Simulation summary

Q: What does PET-OMat-S+D3(BJ) (machine-learned potential) give for BrCaCl$_{2}$Cs (space group P4/mmm, no. 123) (remark: doubtful: the cell and its end members may not have kept one structure)?
A: The energy of mixing from CsCaBr3 and CsCaCl3 in the Pm-3m structure is 2.765 meV/atom.

Q: What does DFT-r2SCAN give for ordered CsCaBr$_{0.5}$Cl$_{2.5}$ (space group I4/mmm, no. 139) (remark: doubtful: it includes the strain energy of another functional's geometry)?
A: The energy of mixing from CsCaBr3 and CsCaCl3 in the Pm-3m structure is 2.662 meV/atom.